At the HSE06 level, chalcopyrite ZnGeAs2 (No. 122) (temperature: 300) shows a largest principal value of the lattice thermal conductivity tensor at 300 K (HSE06, phonon BTE) of 19.93 W/mK, an average isotopically pure lattice thermal conductivity at 300 K (BTE, HSE06) of 19.85 W/mK, a four-phonon scattering fraction for heat-carrying phonons at 300 K (BTE, HSE06) of 8.5 %, a Λ50 at 300 K (phonon BTE, HSE06) of 230.4 nm, a κL along a at 300 K (HSE06, BTE) of 18.98 W/mK and a κL along b at 300 K (BTE, HSE06) of 18.98 W/mK. Experiment gives ZnGeAs2 (I-42d) a thermal conductivity of 0.11 W/(cm K), or 11 W/(m K) (300 K).
According to an optimally tuned hybrid with spin-orbit coupling, Al3Li5B2Te10 (No. 82) has a calculated electronic band gap of 3.11 eV.